Simulation summary

amorphous InGaZnO4 (cooled at 3 K/ps), Zn atom (bonded to 5 O; 3.26 Å from the defect) at interstitial H (charge -1; as a hydroxyl; nearest metals In at 2.5 Å, In at 2.5 Å, In at 2.7 Å, Zn at 2.8 Å and Zn at 2.8 Å) by r²SCAN (remark: not checked against measurements; a learned potential made the glass; it may ionize in a larger cell; metals trap two of the electrons, and in HSE06 such forms are almost never as stable as charge +1; includes a lasting rearrangement of the glass; without the cell's charged background, about 0.2 eV higher per unit of positive charge; with the core hole its sign may differ) → initial-state chemical shift of the Zn 1s binding energy from its mean in the defect-free film -0.20 eV, change in the atom's initial-state Zn 1s binding energy on introducing the defect -0.19 eV